MoOCl4 on the hydroxylated (-111) facet of monoclinic-phase HfO2 bearing both terminal (2.3 nm⁻²) and bridging (2.3 nm⁻²) OH, molecularly adsorbed at 0.76 per nm²
functional: r2SCAN+rVV10
remark: partly dissociated, with a bond stretched by over 18%; a bond of the surface opens
shortest bond from adsorbate Cl to surface Hf: 2.56 Å
shortest bond from adsorbate Mo to surface O: 1.83 Å
largest Δr(Mo–Cl) upon adsorption: 0.482 Å
largest Δr(Mo–O) upon adsorption: 0.016 Å